Q: What does r2SCAN meta-GGA give for CdHgIn8Sb8Se2 in Cm?
A: The mixing enthalpy with respect to R3m CdIn4Sb4Se and R3m HgIn4Sb4Se is -1.106 meV per atom.